r²SCAN run on amorphous In-Ga-Zn oxide (In:Ga:Zn = 10:1:1), O atom (neighbours Zn at 1.94 Å (which has 4 O), Ga at 1.99 Å (5 O), In at 2.19 Å (6 O), In at 2.37 Å (6 O); 1.52 Å from the defect) at an O vacancy (charge +2; the missing O was bonded to 3 In and 1 Zn; nearest metals Zn at 2.1 Å, In at 2.2 Å, In at 2.3 Å, In at 2.3 Å and Ga at 3.4 Å) (remark: such values missed their lab check; a learned potential made the glass) finished: quadrupole coupling C_Q of ¹⁷O = -2.08 MHz, field-gradient asymmetry η = 0.83
a collision-limit estimate on CCSD(T)//PBE0-D3(BJ) run on gas-phase reaction SnHEt3 → SnEt3 + H (remark: not checked against measurements) finished: log10 of an upper bound on the high-pressure rate constant in s⁻¹ (200 °C) = -18.8, log10 of an upper bound on the high-pressure rate constant in s⁻¹ (300 °C) = -12.7, log10 of an upper bound on the high-pressure rate constant in s⁻¹ (400 °C) = -8.4
ωB97M-V//ωB97X-D3(BJ) run on gas-phase dissociative ionization e⁻ + CuCp(NCMe) → CuCp⁺ + MeCN + 2 e⁻, NCMe: acetonitrile (remark: not checked against measurements) finished: thermochemical threshold energy at 0 K = 8.91 eV
PBE0-D3(BJ)/SMD//B3LYP-D4 run on the aqueous reaction H2O2 + SiH3(GeH3) → H2O + GeH2(OH)(SiH3), undissociated molecules at 1 mol/L in pure water, no explicit solvent (remark: checked against only a few measurements) finished: Gibbs energy of reaction at 25 °C = -346.1 kJ/mol
ωB97M-V//ωB97X-D3(BJ) run on gas-phase protolysis Ir(acac)(cod) + HCl → Ir(cod)Cl + Hacac, Hacac: acetylacetone (enol), acac: acetylacetonate, cod: 1,5-cyclooctadiene (remark: this method missed its lab check on activation energies; the saddle lies below the separated products) finished: activation enthalpy at 298 K (from separated reactants, singlet path) = 32.5 kJ/mol
transition-state theory on optB88-vdW//r²SCAN+rVV10 run on methylated amorphous SiO2 as a model for SiOCH, with 2.8 Si–CH3 nm⁻² and 1.4 OH nm⁻², reaction Ru(tmm)(CO)3 → Ru(tmm)(CO)2* + CO (Ru(tmm)(CO)3 = tricarbonyl(trimethylenemethane)ruthenium) at a full inhibitor layer of HCOOH (bound by HCOOH + OH* → CHO2* + H2O; 1.4 per nm²), A = 1.45 nm², P = 10 Pa (remark: not checked against measurements; an unconfirmed saddle; one patch of a glass that a learned potential made; the slab may have a lower form; with estimated vibrations) finished: log10 of the net rate per site in s⁻¹, ignoring competing reactions (150 °C) = -13.4, log10 of the net rate per site in s⁻¹, ignoring competing reactions (250 °C) = -11.0, log10 of the net rate per site in s⁻¹, ignoring competing reactions (350 °C) = -9.3
RPBE//rev-vdW-DF2 run on Zr4Al3 in P6/mmm finished: harmonic enthalpy of formation at 298 K = -0.460 eV/atom
ωB97M-V//ωB97X-D3(BJ) run on gaseous CHBrI2, name: bromodiiodomethane finished: I 5p share of the orbital emptied by vertical ionization = 96 %, root-mean-square radius of the orbital emptied by vertical ionization = 2.3 Å
ωB97M-V//ωB97X-D3(BJ) run on the gas-phase dissociation GaH2(NEt2) → GaH2 + NEt2 (remark: not checked against measurements) finished: bond dissociation energy at 0 K = 3.35 eV
r²SCAN run on amorphous In-Ga-Zn-O (In:Ga:Zn = 2:3:1), O atom (bonded to 1 In and 2 Ga; 3.42 Å from the defect) at interstitial H (charge +1; as a hydroxyl; nearest metals Ga at 2.4 Å, In at 2.6 Å, In at 2.9 Å, Zn at 3.0 Å and Ga at 3.1 Å) (remark: not checked against measurements; a learned potential made the glass; includes a lasting rearrangement of the glass; without the cell's charged background, about 0.2 eV higher per unit of positive charge; with the core hole its sign may differ) finished: initial-state O 1s binding-energy shift (relative to its element's mean in the defect-free film) = 0.41 eV, initial-state O 1s binding-energy shift (relative to the same atom without the defect) = 0.11 eV
harmonic transition-state theory on optB88-vdW//rev-vdW-DF2 run on reaction Ru(acac)2(CO)2* → Ru(acac)2(CO)* + CO* on Ru(0001) precovered with 1.3 acac per nm², 1.59 nm² cell, acac: acetylacetonate (remark: the same calculation in rev-vdW-DF2 missed its lab check on clean surfaces' barriers; any barrier to entering the layer is left out; may be too fast, as any rise to the separated fragments isn't counted) finished: log10 of the reaction probability per collision from the gas (300 °C, if the layer doesn't block it) = 0.0
transition-state theory on rev-vdW-DF2//r²SCAN+rVV10 (no better than guessing on published processes) run on clean W(110) compared with amorphous SiO2 with an OH density of 4.1 nm⁻², initial uptake of tetrakis(dimethylamido)zirconium after the inhibitor acetic acid (100 Pa; a layer with a one-molecule gap in each cell wherever it stays), precursor partial pressure 10 Pa (remark: this method missed its lab check on sticking probabilities; first steps on ideal surfaces, not a film's selectivity; one patch of a glass that a learned potential made; the slab has a lower form; this approach missed its lab check on selectivity; uptake on SiO2 is rough; uptake on W(110) is rough) finished: log10 of the uptake rate on W(110) over that on SiO2 (150 °C) = -29.3
ωB97X-D3(BJ) run on gas-phase reaction Ru(C2H5)Cp(CO)2 + Si(OH)(NH2)3 → Ru(OSi(NH2)3)(C2H5)(CO)2 + CpH, second reactant: a molecular model of a silanol on nitride; surface modeled: silicon nitride (remark: the new group bends back onto the metal, which a surface may not allow) finished: Ru-O distance (new bond in the first product) = 2.04 Å, Ru-O Mayer bond order (new bond in the first product) = 0.54, Hirshfeld charge on the Ru in the first product = 0.40 e
HSE06 (relaxed in HSE06) run on oxygen interstitial (O_i) in a-In-Ga-Zn-O with In:Ga:Zn = 1:3:2, at a site where it rests at charge 0 as a peroxide ion, with O bonded to Ga at 1.87 Å, Zn at 2.13 Å, In at 2.46 Å, and O bonded to In at 2.18 Å, In at 2.26 Å, Fermi level at the conduction band minimum, against ½O2 (remark: a learned potential made the glass; not checked against measurements, and a related check on crystals missed; one site in one model) finished: formation energy (charge 0) = 0.75 eV, formation energy (charge -1) = -0.09 eV, formation energy (charge -2) = -1.66 eV
one-shot HSE06 on r²SCAN+rVV10 orbitals and geometries run on a free-standing (-111) film of 2 cation layers cut from monoclinic (P21/c) HfO2, with 4 H2O taken up on each face per 44 Å² cell (remark: not checked against measurements; some molecules are loosely bound and turn easily; sensitive to the arrangement of H; the k-mesh can miss a band edge) finished: ionisation energy (mean of both faces) = 6.23 eV, electron affinity (mean of both faces) = 0.65 eV, calculated band gap (counting any surface states) = 5.58 eV
rev-vdW-DF2//r²SCAN+rVV10 run on Si(100)(2×1)-H, one H atop each dimer atom, etch step (*Ge)2(*SiH)SiF + HF(g) + H2O(g) → (*Ge)(*SiH)SiF2 + *GeH + H2O(g) (HF breaking the Si-Ge back bond, with H2O as the proton's relay; Ge in place of two of the site's Si neighbours), surface area of 1.18 nm² per cell (remark: r2SCAN+rVV10 missed its lab check on barriers; a higher saddle may lie on the way; the saddle covers only a later part of the step) finished: activation barrier (from the adsorbed state) = 1.00 eV, transition-state energy (relative to the separated reactants) = 0.22 eV